Simulation summary

Within r2SCAN, monoclinic Li$_5$BiO$_5$ [C2/m] is found to have a net magnetic moment of 0.00 μB per atom.

trigonal MoPoO$_4$(SO$_4$) [P3m1] was studied in the Bethe-Salpeter equation (on r2SCAN's bands), where its binding energy of the lowest singlet exciton by the Bethe-Salpeter equation equals 0.466 eV, its height of the first bright exciton above the lowest singlet equals 0.000 meV, its total oscillator strength of the first bright exciton equals 1.14 per nm³ and its best-polarised oscillator strength of the first bright exciton equals 1.7 per nm³.

β-disodium disulfide was studied in r2SCAN, where its density equals 2.08 g/cm³, its energy above competing phases equals -16 meV/atom and its cohesive energy equals 3.02 eV/atom. In the lab, it shows a density of 2.05 g/cm³ (β, Li2O2 type).

Within r2SCAN, trigonal TaSeS [P3m1] is found to have a formation energy of -1.04 eV per atom.